Simulation summary

[r²SCAN] Ba4AgBi (space group C2/c): N(E_F) = 0.70 per eV per atom
[r²SCAN] DyNi4B (space group P6/mmm): unscreened Drude plasma energy = 3.69 eV, minimum principal-axis bare plasma energy ħω_p,min = 2.90 eV, first (lowest) plasmon energy = 14.85 eV, Q_LSP (−ε′/ε″) at 633 nm = 0.22, solar absorptance α_s (opaque) = 37 %, T_vis of a 10 nm film = 20 %
[r2SCAN+U+rVV10] HgFeBr4 (space group P-42c): energy above the convex hull = 67 meV atom⁻¹, ρ = 5.06 g/cm³, spin-orbit-corrected formation energy per atom = -0.622 eV per atom
[r2SCAN+U shifted to the HSE06 gap] LiFeWO4Cl (space group P21/m): refractive index at 589 nm for light polarized along b = 1.90, refractive index at 589 nm in a direction 24° from the a axis = 1.92, refractive index at 589 nm at 26° to the c axis = 1.95
[r2SCAN+U] RaCr2(P2O7)2 (space group P-1): Curie–Weiss temperature = 2.0 K
[r²SCAN] TiIrZn3 (space group P21/m): Ti-3d N(E_F) per eV per Ti atom = 0.75, Ir-5d N(E_F) per eV per Ir atom = 0.21, Zn-3d N(E_F) per eV per Zn atom = 0.008
[r²SCAN] CaInGa (space group P-6m2): magnitude of C_Q(Ga) = 11.4 MHz, highest-frequency Ga NQR line = 5.71 MHz
[HSE] CsTa3O6(SeO3)2 (space group P-3m1): computed E_g (direct) = 4.18 eV, computed band gap with SOC = 4.10 eV, computed minimum direct band gap with spin-orbit coupling = 4.10 eV
[r²SCAN] Co2AlB2 (space group P4/mbm): heat of formation = -0.2 eV per atom
[r²SCAN] HgZnS2 (space group Pmn21): ⟨V_Bader⟩(Hg) = 24.1 Å³, ⟨V_Bader⟩(Zn) = 13.6 Å³, ⟨V_Bader⟩(S) = 26.2 Å³
[r²SCAN] Y3Pt3InSn2 (space group Amm2) (remark: metallic, and in good metals electrons carry most of the heat): Pugh's ductility index (B/G) = 2.23, longitudinal sound velocity = 4.26 km s⁻¹, transverse wave speed c_T = 2.25 km s⁻¹, average speed of sound = 2.52 km s⁻¹, Debye temperature = 269 K, theoretical minimum κ_L = 0.63 W m-1 K-1
[r2SCAN+rVV10 shifted to the HSE06 gap] Rb2PbSn2Se4 (space group C2/m): refractive index at 589 nm at 16° to the c axis = 2.85, refractive index at 589 nm for light polarized along b = 3.67, refractive index at 589 nm in a direction 13° from the a axis = 2.95
[r²SCAN] RbNaTlF3 (space group P21/m): magnitude of C_Q(Na) = 3.30 MHz, highest-frequency Na NQR line = 1.89 MHz, principal EFG component V_zz at the Tl site = -14.8 ×10²¹ V/m², EFG asymmetry parameter η at the Tl site = 0.62
[r²SCAN] V3PdN (space group Pm-3m): volume scaling exponent of the magnetic moment = 2.56, inverse volume compressibility = 207 GPa
[r²SCAN] ZrNi3Zn9 (space group C2/m): real relative permittivity (n² − k²) at 633 nm = -4.2, ε_2 at 633 nm = 17
[r2SCAN+rVV10] Ag3ThBr2Cl6 (space group C2/m): imaginary part of the dielectric constant due to interband transitions at 0.5 eV = 3.7, imaginary part of the dielectric constant due to interband transitions at 0.75 eV = 2.2, imaginary part of the dielectric constant due to interband transitions at 1 eV = 1.3, imaginary part of the dielectric constant due to interband transitions at 1.25 eV = 1.1, imaginary part of the dielectric constant due to interband transitions at 1.5 eV = 0.77, imaginary part of the dielectric constant due to interband transitions at 2 eV = 0.41
[r²SCAN] Ca2GeP2 (space group P21/c): n(Ge 4s) per atom summed over filled states = 1.4, Ge 4s-band center vs. VBM (occupied states) = -9.22 eV, n(Ge 4p) per atom summed over filled states = 2.8, n(P 3p) per atom summed over filled states = 4.4, P 3p-band center vs. VBM (occupied states) = -2.19 eV
[r²SCAN] Cs2Cr2UO9(NO3)2 (space group P-1): principal EFG component V_zz at the U site = 99.7 ×10²¹ V/m², EFG asymmetry parameter η at the U site = 0.07
[r²SCAN] BaSrMg2Sn2 (space group P-3m1): principal EFG component V_zz at the Sn site = 0.36 ×10²¹ V/m², EFG asymmetry parameter η at the Sn site = 0.00
[r²SCAN] MnGa2Se2S2 (space group C2): Se 4p-band center vs. VBM (occupied states) = -2.21 eV, n(S 3p) per atom summed over filled states = 4.7, S 3p-band center vs. VBM (occupied states) = -2.64 eV
[r²SCAN] Mg3Rh5P2 (space group P4/mbm): width of the hyperbolic region = 0.00 eV, average interband ε₂ between 800 and 2500 nm = 32
[r2SCAN+U] Mo13O33 (space group P1): heat of formation = -1.9 eV per atom
[r²SCAN] LuNb3(PO4)6 (space group R3): bandgap (r2SCAN, SOC not included) = 3.45 eV
[r²SCAN] bismuth orthoborate (space group Pna21): ⟨q_Bader⟩(Bi) = 2.05 e, ⟨q_Bader⟩(B) = 2.40 e, ⟨q_Bader⟩(O) = -1.49 e
[r²SCAN] InGa2Sn2 (space group P4/mbm): intensity reflection coefficient at 450 nm = 87 %, intensity reflection coefficient at 550 nm = 86 %, intensity reflection coefficient at 633 nm = 86 %, intensity reflection coefficient at 650 nm = 86 %
[r²SCAN] Hf4CrZn3 (space group P4/mmm): volume scaling exponent of the magnetic moment = 2.77, inverse volume compressibility = 125 GPa
[r2SCAN+U] BaFe(SO4)2 (space group P-1): band-gap shift per unit pressure = 7.2 meV/GPa, computed ∂E_g/∂(ln V) = -0.29 eV, computed rate of change of the minimum vertical gap with the natural logarithm of volume = -0.38 eV, volume scaling exponent of the magnetic moment = 0.01, inverse volume compressibility = 40.7 GPa
[r²SCAN] CaZn3Ga2 (space group Immm): ρλ product along the least favorable axis = 25.3 ×10⁻¹⁶ Ω m²
[r²SCAN] Sc3AgC (space group I4/mcm): heat of formation = -0.5 eV per atom
[r²SCAN] RhPdZn6 (space group Fmmm): ⟨V_Bader⟩(Rh) = 17.2 Å³, ⟨V_Bader⟩(Pd) = 16.9 Å³, ⟨V_Bader⟩(Zn) = 12.8 Å³
[r²SCAN] RbNa2BeF6 (space group C2/c): electron density-of-states effective mass = 21 m0, electron effective density of states (Nc) at 300 K = 2.5e+21 cm^-3, E(next same-spin CB) − E(lowest CB) = 0.00 eV, m*_DOS,h = 25 m0, valence band effective density of states N_v at 300 K = 3.2e+21 cm^-3, valence-band separation E_v1 − E_v2 within the VBM spin channel = 0.00 eV
[r²SCAN] YScMg4Zn2 (space group P-4m2): principal EFG component V_zz at the Y site = -0.34 ×10²¹ V/m², EFG asymmetry parameter η at the Y site = 0.00, principal EFG component V_zz at the Sc site = 0.37 ×10²¹ V/m², EFG asymmetry parameter η at the Sc site = 0.00, magnitude of C_Q(Sc) = 1.99 MHz, highest-frequency Sc NQR line = 0.426 MHz